First-principles data

C16H12F2N2O (P-1, #2) was studied in r2SCAN + SOC, where its valence-band spin-splitting energy equals 0.00 meV, its k-linear spin-splitting coefficient of the valence band equals 0.00 eV Å, its spin splitting of the conduction band equals 0.00 meV and its CB spin-splitting coefficient α equals 0.00 eV Å.
Within r2SCAN + SOC, AgCl6CsPb2 (P1, #1) is found to have a valence-band spin-splitting energy of 0.00 meV, a k-linear spin-splitting coefficient of the valence band of 0.07 eV Å, a spin splitting of the conduction band of 420 meV and a CB spin-splitting coefficient α of 1.7 eV Å.
C10H9ClN4OS (P-1, #2) was studied in r2SCAN + SOC, where its valence-band spin-splitting energy equals 0.00 meV, its k-linear spin-splitting coefficient of the valence band equals 0.00 eV Å, its spin splitting of the conduction band equals 0.00 meV and its CB spin-splitting coefficient α equals 0.00 eV Å.
SrZn(CO3)2 (R-3) was studied in r2SCAN + SOC, where its valence-band spin-splitting energy equals 0.00 meV, its k-linear spin-splitting coefficient of the valence band equals 0.00 eV Å, its spin splitting of the conduction band equals 0.00 meV and its CB spin-splitting coefficient α equals 0.00 eV Å.
Within r2SCAN + SOC, AsNaO5Sn (C2/c, #15) is found to have a valence-band spin-splitting energy of 0.00 meV, a k-linear spin-splitting coefficient of the valence band of 0.00 eV Å, a spin splitting of the conduction band of 0.00 meV and a CB spin-splitting coefficient α of 0.00 eV Å.
Within r2SCAN + SOC, AcN3NaNb (C2/c, #15) is found to have a valence-band spin-splitting energy of 0.00 meV, a k-linear spin-splitting coefficient of the valence band of 0.00 eV Å, a spin splitting of the conduction band of 0.00 meV and a CB spin-splitting coefficient α of 0.00 eV Å.
NaRa2AmO6 (Fm-3m) was studied in r2SCAN + SOC, where its valence-band spin-splitting energy equals 0.00 meV, its k-linear spin-splitting coefficient of the valence band equals 0.00 eV Å, its spin splitting of the conduction band equals 0.00 meV and its CB spin-splitting coefficient α equals 0.00 eV Å.
Within r2SCAN + SOC, Cs3S4V (Pnma, #62) is found to have a valence-band spin-splitting energy of 0.00 meV, a k-linear spin-splitting coefficient of the valence band of 0.00 eV Å, a spin splitting of the conduction band of 0.00 meV and a CB spin-splitting coefficient α of 0.00 eV Å.
Within r2SCAN + SOC, Cs2Cu2Te4Th (C2/m, #12) is found to have a valence-band spin-splitting energy of 0.00 meV, a k-linear spin-splitting coefficient of the valence band of 0.00 eV Å, a spin splitting of the conduction band of 0.00 meV and a CB spin-splitting coefficient α of 0.00 eV Å.
As4Ba3P2Sr3 (P-62m, #189) was studied in r2SCAN + SOC, where its valence-band spin-splitting energy equals 0.00 meV, its k-linear spin-splitting coefficient of the valence band equals 0.06 eV Å and its spin splitting of the conduction band equals 0.00 meV.
Within r2SCAN + SOC, AgCl4CuK2 (Imma, #74) is found to have a valence-band spin-splitting energy of 0.00 meV, a k-linear spin-splitting coefficient of the valence band of 0.00 eV Å, a spin splitting of the conduction band of 0.00 meV and a CB spin-splitting coefficient α of 0.00 eV Å.
Within r2SCAN + SOC, C15H14N4O5 (P-1, #2) is found to have a valence-band spin-splitting energy of 0.00 meV, a k-linear spin-splitting coefficient of the valence band of 0.00 eV Å, a spin splitting of the conduction band of 0.00 meV and a CB spin-splitting coefficient α of 0.00 eV Å.